First-principles data

formula  symmetry  functional  average distance from the Na site to its 4 nearest neighbors [Å]
In2Na2Se3Te  No. 5  r²SCAN  2.948
CsNaO2Pd  No. 12  GGA-PBEsol  2.288
CsRbNa2BrCl3  Cm  HSE  2.833
Na2ZnSiSe2S2  C2  GGA-PBEsol  2.884